Calculated properties

| Compound | Space group | Method | Remark | Result |
|---|---|---|---|---|
| TiTaWAl | F-43m | LDA | - | average vF 2.133 10⁵ m/s; modulus of rigidity (Hill average) 60.11 GPa; VRH Young's modulus 163.9 GPa; elastic stiffness constant C11 242.5 GPa; elastic stiffness constant C12 179.2 GPa; elastic stiffness constant C44 92.21 GPa |
| Au2Sn | I4/mmm | AM05 | doubtful | average vF 10.94 10⁵ m/s |